Compound & Space group & System & Functional & Remark & Workfunction [eV] \\
\hline
Sr2PtZn & P21/m & (100) surface, 11.5 Å film & HSE12 & - & 3.0 \\
Ti$_2$RuSi$_2$ & - & (100)-oriented slab, slab thickness of about 9 Å, surface indexed in the ordered cell & GGA-PBEsol & - & 4.4 \\
V$_4$CrMn(110) surface & #123 & 4.1 Å thin film & r²SCAN & - & 4.6 \\
Pt3Pd2Ga & C2/m & (010) surface, 12.5 Å film & GGA-PBEsol & - & 5.1 \\
WRu$_2$Si(110) surface & #123 & 4.0 Å thin film & r²SCAN & - & 4.7 \\
Au$_2$Cu$_3$Al$_2$ & - & (001)-oriented slab, ca. 13 Å thick, in the ordered crystal's own setting, outermost Al sites occupied by In & HSE & doubtful & 4.2 \\
In$_8$Se(100) surface & #139 & 11.3 Å thin film & vdW-DF3-opt2 & - & 4.1 \\
Sc$_5$Se$_4$S(100) surface & #87 & 8.5 Å thin film & rMS-RPBEl & - & 2.6 \\